Computed values

HfSi, slab cut parallel to the (101̄0) plane, about 13 Å thick by PBE => lattice constant a 3.737 Å, lattice constant b 6.649 Å, mean distance to the nearest neighbour 2.684 Å, height between the outermost atoms 11.62 Å
ordered Ge₀.₅Si₀.₅CrTe₃ [R3, #146] by rVV10 => lattice constant a 6.939 Å, lattice constant c 20.66 Å
AuCu2AsS4 [P-42m] by PBE => lattice constant a 5.498 Å, lattice constant c 5.354 Å, density 5.410 g/cm³, mean distance to the nearest neighbour 2.335 Å, mean distance from S to its 4 nearest neighbours 2.362 Å
Pb₆S₅Se [C2/m, #12] by PBEsol => lattice constant a 7.261 Å, lattice constant b 12.58 Å, lattice constant c 7.263 Å, density 7.872 g/cm³, mean distance to the nearest neighbour 2.941 Å, β of the conventional cell 109.5 °
1T-PtSe₂, under -2% of biaxial strain in the (0001) plane by PBE+D3(BJ) => lattice constant a 3.696 Å, lattice constant c 4.963 Å; vs lab value: unstrained PtSe2 (CdI2 type, P-3m1): a = 3.73, c = 5.07 Å (X-ray diffraction)
Mg2PCl [P-6m2], S substituting for Cl, 1 in 8 by PBEsol => lattice constant a 4.459 Å, lattice constant c 5.212 Å, mean distance from the doped site to its 5 nearest neighbours 2.475 Å, change in volume per atom -0.012 %
ordered Ba₀.₅Sr₀.₅RuO₃ [Amm2, #38] by PBEsol => lattice constant a 7.446 Å, lattice constant b 3.237 Å, lattice constant c 10.27 Å
GeSi13 [R3m], Sb substituting for Si (site 7 of 13), 2.56% Sb by PBE => lattice constant a 3.896 Å, lattice constant c 66.68 Å, mean distance from the doped site to its 4 nearest neighbours 2.597 Å, change in volume per atom 1.165 %
gamma-Si₃N₄, Al dopant on a Si site (Al_Si) (4-fold site), 1 in 12 by PBE => lattice constant a 7.831 Å, mean distance from the doped site to its 4 nearest neighbours 1.873 Å, change in volume per atom 1.667 %
TaVC2 [R-3m], W substituting for Ta, 1 in 7 by PBEsol => lattice constant a 3.045 Å, lattice constant c 14.71 Å, mean distance from the doped site to its 6 nearest neighbours 2.172 Å, change in volume per atom -0.526 %
ordered Sn₀.₅Si₀.₅O₂ [C222₁, #20], Cl dopant on an O site (Cl_O) (site 2 of 2), 12.5% Cl by PBEsol => lattice constant a 7.651 Å, lattice constant b 7.494 Å, lattice constant c 8.269 Å, mean distance from the doped site to its nearest neighbour 2.088 Å, change in volume per atom 19.64 %
TiO₂ [Pnma, #62] by PBEsol => lattice constant a 5.917 Å, lattice constant b 3.723 Å, lattice constant c 9.007 Å, density 2.673 g/cm³, mean distance to the nearest neighbour 1.824 Å, shortest distance between two atoms 1.769 Å; vs lab value: TiO2 (phase not stated): density = 4.3 g/cm³
RbSO2F [P21/m], H substituting for O, 12.5% H by r2SCAN => lattice constant a 5.015 Å, lattice constant b 5.599 Å, lattice constant c 7.091 Å, mean distance from the doped site to its nearest neighbour 1.369 Å, change in volume per atom -0.410 %
V2WO8 [P2] by r2SCAN => lattice constant a 3.693 Å, lattice constant b 3.972 Å, lattice constant c 9.811 Å, density 4.861 g/cm³, mean distance to the nearest neighbour 1.742 Å, mean distance from W to its 5 nearest neighbours 1.863 Å
Cu3Au-type PdCu₃ by PBEsol => lattice constant a 3.650 Å, density 10.15 g/cm³, mean distance to the nearest neighbour 2.581 Å, shortest distance between two atoms 2.581 Å; vs lab value: a = 3.7 Å (L1_2 (AuCu3 type), composition approximate)
Si₂CGe [R3m, #160], Al dopant on a Si site (Al_Si) (3-fold site), 1 in 14 by PBEsol => lattice constant a 3.407 Å, lattice constant c 17.93 Å, mean distance from the doped site to its 3 nearest neighbours 2.146 Å, change in volume per atom 2.461 %